Calculated properties

HSE06 at r2SCAN's lattice gives a Si dopant on an Y site next to a F dopant on an O site (Si_Y–F_O) in C-type yttria (C1 geometry, q = 0) an average distance between the defect Si atom and 3 neighboring O atoms of 1.699 Å and an average distance between the defect F atom and 2 neighboring Y atoms of 2.265 Å. PBEsol at r2SCAN's lattice gives Mg on Hf's site next to Si on Hf's site in HfZrO4 [Pc] (polar orthorhombic phase, Hf and Zr in alternate (001) planes, charge -2, C1 symmetry) an average distance between the defect Si atom and 3 neighboring O atoms of 1.644 Å.